DFT results

formula; symmetry; method; spin splitting at the valence edge in r2SCAN [meV]; Rashba coefficient of the valence edge in r2SCAN [eV Å]; spin splitting at the conduction edge in r2SCAN [meV]; Rashba coefficient of the conduction edge in r2SCAN [eV Å]; valley splitting of the valence edge in r2SCAN [meV]
Cs4CaCdSe4; I222; r²SCAN with spin-orbit coupling; 0.000; 0.03; 0.000; 0.01; 0.000
Y3O3ICl2; C2/m, no. 12; r²SCAN with spin-orbit coupling; 0.000; 0.00; 0.000; 0.00; 0.000